When trigonal TiSnTe$_4$ (P3m1) is calculated with rVV10, the cell volume per atom is 31.2 Å3/atom. When SrCaZr2O6 (Imm2) is calculated with r²SCAN, the cell volume per atom is 13.5 Å3/atom.